* Cu<sub>2</sub>ZnSnSe<sub>4</sub> (CZTSe) [I-42m, tetragonal], O<sub>Se</sub> defect, site fraction 1/16: TM (remark: doubtful: it includes the strain energy of another functional's geometry) substitution energy -0.73 eV
* Sc<sub>3</sub>Te<sub>2</sub>S<sub>2</sub> [P-1, triclinic], Br<sub>S</sub> defect, site fraction 1/10: r²SCAN substitution energy 1.35 eV
* W<sub>5</sub>MoIr<sub>5</sub>Cu [Pm, monoclinic], Re<sub>W</sub> defect (site 5 of 5), site fraction 1/10: HSE substitution energy -0.23 eV
* TaSn2 [P3212], As substituting for Sn, 1 in 18: HSE (remark: doubtful: it includes the strain energy of another functional's geometry) substitution energy -0.18 eV
* Mo<sub>6</sub>GaSi [Pm-3, cubic], Nb<sub>Mo</sub> defect, site fraction 1/24: HSE (remark: doubtful: it includes the strain energy of another functional's geometry) substitution energy -0.42 eV
* Ti<sub>4</sub>SiC<sub>2</sub>S [P-6m2, hexagonal], P<sub>C</sub> defect, site fraction 1/8: HSE substitution energy 1.19 eV
* Mg2CdZnO4 [Pm], Ga substituting for Cd (site 1 of 2), 1 in 4: HSE substitution energy -1.17 eV
* Pd<sub>5</sub>CdP [P4/mmm, tetragonal], As<sub>P</sub> defect, site fraction 1/4: GGA-PBEsol substitution energy 0.72 eV
* Zr<sub>2</sub>Co<sub>3</sub>Si<sub>4</sub> [P2<sub>1</sub>/c, monoclinic], Nb<sub>Zr</sub> defect, site fraction 1/8: HSE substitution energy 0.60 eV
* InSnSb<sub>2</sub> [R-3m, rhombohedral], Mg<sub>In</sub> defect, site fraction 1/7: WC (remark: doubtful: it includes the strain energy of another functional's geometry) substitution energy -0.23 eV
* V<sub>4</sub>Rh<sub>4</sub>Co [I4/mmm, tetragonal], Au<sub>Rh</sub> defect, site fraction 1/12: HSE substitution energy 1.22 eV
* InAlBP<sub>3</sub> [P3m1, trigonal], S<sub>P</sub> defect (next to 1 B), site fraction 1/27: r2SCAN-L (remark: doubtful: it includes the strain energy of another functional's geometry) substitution energy 0.25 eV